1. CaCo4O8 (No. 166), [0001] axis strained uniaxially by +2%: PBE calculated band gap 0.0 eV
2. Pb2TiSnO6 (No. 99), +1.2% (110) biaxial strain: PBE calculated band gap 1.5 eV
3. TaSbO5 (No. 10), biaxially strained by +2.4% in the (001) plane, cell otherwise fixed: r²SCAN calculated band gap 0.4 eV
4. MgCdZn2O4 (Pm), +1.6% biaxial strain in the (001) plane, other dimensions held: HSE06@PBE calculated band gap 2.2 eV
5. Al3V3N8 (No. 174): PBE calculated band gap 0.0 eV
6. vanadium trichloride, freestanding sheet: revTPSS (remark: not the ground state) calculated band gap 0.0 eV
7. ordered CoGe0.125Si0.875 (No. 146): PBEsol calculated band gap 0.0 eV
8. LuMn6Sn6 (P6/mmm), on the lattice of LuRe6Sn6: PBEsol calculated band gap 0.0 eV
9. lead monoxide, freestanding sheet: HSE03 calculated band gap 3.5 eV
10. chalcopyrite copper gallium selenide, +2.4% (001) biaxial strain: PBE+D3(BJ) calculated band gap 0.0 eV; vs lab value: unstrained CuGaSe2 (chalcopyrite, I-42d): band gap 1.73 eV (low temperature)
11. ordered Si0.5Ge0.5 (No. 11), +1.2% (001) biaxial strain: B3LYP calculated band gap 1.6 eV; vs lab value: Si0.5Ge0.5 (alloy, amorphous): optical gap 1.43 eV (film, hydrogenated a-Si,Ge:H, about 50 at.% Ge, magnetron sputtered, Tauc plot)
12. ordered Hg0.8Zn0.2S (No. 160), -2.4% (10-10) biaxial strain: PBE0+D3(BJ)-ATM calculated band gap 1.2 eV
13. HfSnSSe3 (No. 156): PBE+D3(BJ) calculated band gap 0.2 eV
14. ordered GaP0.375As0.625 (No. 160), fixed In8P3As5 cell: PBEsol calculated band gap 0.0 eV
15. alpha-cristobalite germanium oxide (No. 92): HSE06@PBE calculated band gap 5.3 eV; vs lab value: GeO2 (rutile, P42/mnm): band gap 4.68 eV
16. ordered MoS0.5Se1.5, freestanding sheet, uniaxial strain εxx = +1%, x ∥ shortest lattice vector: HSE06 calculated band gap 2.0 eV